SnSSe (P21/m, no. 11), sheet, 2-layer-thick film; PBE+D3(BJ); CBM depth below vacuum 5.25 eV
lutetium ruthenium silicide (LuRu2Si2) (I4/mmm, no. 139), Ni_Si center, 1 out of 10; DFT-PBE; mean density of states in a window of roughly ±0.4 eV centred on E_F 0.622 states/eV per atom
magnesium nickel oxide (MgNi2O4) (I41/a, no. 88); DFT (LDA) (remark: doubtful); average volume per atom 9.6 Å^3/atom
HfW3O8 (Pmmm); DFT-PBE (remark: doubtful: it includes the strain energy of another functional's geometry); E_form -2.13 eV atom⁻¹
lithium manganese cobalt arsenide (Li2MnCoAs2) (P-4m2, no. 115), (001) facet, 18.7 Å slab; DFT-PBE (remark: doubtful); net magnetization 0.22 μB/atom
CuPt-type InAlP2; AM05 (remark: doubtful: it includes the strain energy of another functional's geometry); E_form -0.34 eV atom⁻¹
lanthanum scandium indium oxide (La4ScIn3O12) (P-1, no. 2); DFT-PBE (remark: doubtful: it includes the strain energy of another functional's geometry); ΔE_mix vs. Pnma LaInO3 and Pnma LaScO3 0.811 meV/atom
lanthanum aluminum iodide (La2Al2I) (P63/mmc, no. 194); PW91; mean density of states in a window of roughly ±0.4 eV centred on E_F 0.529 states/eV per atom